Compound	Case	Method	Remark	Result
gaseous TaH2⁺	triplet, cation of: tantalum dihydride	PBE0-D3(BJ)//ωB97X-D3(BJ)	the singlet is spin-contaminated, so the true gap is probably about twice this	E(singlet) − E(triplet) 0.23 eV
CH4 adsorbed on Ni-terminated δ-Ni2Si(100) (axes b < a < c)	-	rev-vdW-DF2	this method missed its lab check on binding energies	free energy of adsorption with harmonic vibrational contributions at 200 °C and 10 Pa 0.65 eV; free energy of adsorption with harmonic vibrational contributions at 300 °C and 10 Pa 0.83 eV; free energy of adsorption with harmonic vibrational contributions at 400 °C and 10 Pa 1.00 eV
clean monoclinic HfO2(-111) surface	reaction Hf* + WCl6(g) → [1 W in Hf's place, with 2 Cl adsorbed]* + HfCl4(g) at a top Hf atom (originally bonded to 6 O), 1.31 nm² cell	HSE06-D3(BJ)//r2SCAN+rVV10	not checked against measurements	ΔE_rxn of the conversion -2.24 eV
short-circuited ZrN(111)/GaN(0001)/ZrN(111) capacitor with a wurtzite film and Zr-terminated electrodes	8 cation planes thick, rock-salt ZrN strained to fit the film, abrupt single-domain model	PBEsol on r2SCAN+rVV10 geometries	not checked against measurements; carriers spilled into the film in r2SCAN+rVV10, so barriers and fields reflect a pinned band edge, not the interface	through-thickness electric field in the film (positive along P, negative against it) 8.2 MV/cm